Computed values

When interstitial H in Sc2AsS [R-3m] is calculated with r²SCAN, the H–host binding energy for a single guest atom is -0.82 eV, the volume occupied by a single inserted H atom is 4.0 Å3 and the change in total magnetic moment of the cell on adding one H atom is 0.00 μ_B.
When a hydrogen interstitial (Hᵢ) in Tc₂WTi [Fm-3m] is calculated with r²SCAN, the H–host binding energy for a single guest atom is -0.59 eV, the volume occupied by a single inserted H atom is 2.9 Å3 and the change in total magnetic moment of the cell on adding one H atom is 0.00 μ_B.
We ran r²SCAN on interstitial H in In3AlN4 [Cm] (remark: may include the filling of a band) and found that its H–host binding energy for a single guest atom is -0.74 eV.
We ran r²SCAN on a hydrogen interstitial (Hᵢ) in Zr₈CO₃ [C2/m] and found that its H–host binding energy for a single guest atom is 1.15 eV, its volume occupied by a single inserted H atom is 1.2 Å3 and its change in total magnetic moment of the cell on adding one H atom is 0.00 μ_B.
We ran r²SCAN on a hydrogen interstitial (Hᵢ) in FeMn₂Ge₃ [Cmmm] and found that its H–host binding energy for a single guest atom is 0.10 eV and its volume occupied by a single inserted H atom is 0.4 Å3.
When interstitial H in Fe7Ni3 [C2/m] is calculated with r²SCAN, the H–host binding energy for a single guest atom is -0.15 eV, the volume occupied by a single inserted H atom is 2.5 Å3, the change in total magnetic moment of the cell on adding one H atom is -0.76 μ_B and the loss of net moment upon insertion of a single hydrogen atom is 0.76 μ_B.
We ran r²SCAN on a hydrogen interstitial (Hᵢ) in TiZr₂N₂ [C2/m] and found that its H–host binding energy for a single guest atom is 0.66 eV, its volume occupied by a single inserted H atom is 0.5 Å3 and its change in total magnetic moment of the cell on adding one H atom is 0.00 μ_B.
When a hydrogen interstitial (Hᵢ) in inverse spinel Ga₂MgO₄ [Imma] is calculated with r²SCAN (remark: may include the filling of a band), the H–host binding energy for a single guest atom is -2.23 eV.
We ran r²SCAN on interstitial H in SrLaPt [Pnma] (remark: in a cell of 12 atoms) and found that its H–host binding energy for a single guest atom is 0.64 eV and its volume occupied by a single inserted H atom is 2.1 Å3.
We ran r²SCAN on a hydrogen interstitial (Hᵢ) in TiZr₂C₂ [C2/m] and found that its H–host binding energy for a single guest atom is 0.94 eV, its volume occupied by a single inserted H atom is 0.3 Å3 and its change in total magnetic moment of the cell on adding one H atom is 0.00 μ_B.
We ran r2SCAN+rVV10 on a hydrogen interstitial (Hᵢ) in Hf₂Te₃ [R-3] and found that its H–host binding energy for a single guest atom is -0.08 eV, its volume occupied by a single inserted H atom is 5.1 Å3 and its change in total magnetic moment of the cell on adding one H atom is 0.00 μ_B.
When a hydrogen interstitial (Hᵢ) in Cu₈HfMg₃ [P3m1] is calculated with revTPSS (remark: in a cell of 12 atoms), the H–host binding energy for a single guest atom is -0.25 eV and the volume occupied by a single inserted H atom is 2.5 Å3.
When a hydrogen interstitial (Hᵢ) in Cu₄Zr₃Si₆ [I4/mmm] is calculated with r²SCAN (remark: in a cell of 26 atoms), the H–host binding energy for a single guest atom is -0.45 eV and the volume occupied by a single inserted H atom is 2.9 Å3.
When a hydrogen interstitial (Hᵢ) in ZnCu₃Mg₂ [P6₃/mmc] is calculated with r²SCAN, the H–host binding energy for a single guest atom is -0.25 eV, the volume occupied by a single inserted H atom is 4.1 Å3 and the change in total magnetic moment of the cell on adding one H atom is 0.00 μ_B.
When interstitial H in Tb2Pd3Al9 [Cmcm] is calculated with r²SCAN (remark: 4f moments left out), the H–host binding energy for a single guest atom is -0.42 eV, the volume occupied by a single inserted H atom is 2.3 Å3 and the change in total magnetic moment of the cell on adding one H atom is 0.00 μ_B.
When a hydrogen interstitial (Hᵢ) in FeScB₄ [Pbam] is calculated with r²SCAN, the H–host binding energy for a single guest atom is -1.09 eV, the volume occupied by a single inserted H atom is 2.1 Å3 and the change in total magnetic moment of the cell on adding one H atom is 0.00 μ_B.
We ran r²SCAN on a hydrogen interstitial (Hᵢ) in Ti₆ZnN₄ [Cmcm] and found that its H–host binding energy for a single guest atom is 0.46 eV, its volume occupied by a single inserted H atom is 1.4 Å3 and its change in total magnetic moment of the cell on adding one H atom is 0.00 μ_B.
We ran r²SCAN on a hydrogen interstitial (Hᵢ) in BiAuPd₂ [Fm-3m] and found that its H–host binding energy for a single guest atom is -0.62 eV, its volume occupied by a single inserted H atom is 6.2 Å3 and its change in total magnetic moment of the cell on adding one H atom is 0.00 μ_B.
When a hydrogen interstitial (Hᵢ) in Zr₇O₈N₄ [P1] is calculated with r²SCAN (remark: may include the filling of a band), the H–host binding energy for a single guest atom is -1.58 eV.
We ran r²SCAN on a hydrogen interstitial (Hᵢ) in Ag₂Sr [Imma] and found that its H–host binding energy for a single guest atom is -0.11 eV, its volume occupied by a single inserted H atom is 2.3 Å3 and its change in total magnetic moment of the cell on adding one H atom is 0.00 μ_B.
We ran r²SCAN on a hydrogen interstitial (Hᵢ) in Ni₇Fe [Fm-3m] and found that its H–host binding energy for a single guest atom is -0.19 eV and its volume occupied by a single inserted H atom is 2.3 Å3.
We ran r2SCAN+rVV10 on interstitial H in Zn2Sn2Sb3P [C2] (remark: may include the filling of a band) and found that its H–host binding energy for a single guest atom is -1.22 eV.
We ran r²SCAN on interstitial H in Ni3ZnB2 [C2/m] and found that its H–host binding energy for a single guest atom is -0.45 eV, its volume occupied by a single inserted H atom is 2.6 Å3 and its change in total magnetic moment of the cell on adding one H atom is 0.00 μ_B.
When a hydrogen interstitial (Hᵢ) in AlCo₆Ge [Fm-3m] is calculated with r²SCAN, the H–host binding energy for a single guest atom is -0.33 eV, the volume occupied by a single inserted H atom is 1.3 Å3 and the change in total magnetic moment of the cell on adding one H atom is -0.30 μ_B.